Computed values

InGaZnO4 (amorphous, quench rate = 270 K/ps), In atom (bonded to 4 O; to 5 O without the defect; 3.31 Å from the defect) at interstitial H (charge -1; as H on metal; nearest metals Ga at 1.7 Å, In at 2.0 Å, In at 2.7 Å, Ga at 3.1 Å and Ga at 3.1 Å) by r2SCAN meta-GGA (remark: such values missed their lab check, which had only other elements; a learned potential made the glass; usually not the lowest form at this charge) → nuclear quadrupole interaction constant C_Q(¹¹⁵In) 294 MHz, electric field gradient asymmetry parameter 0.57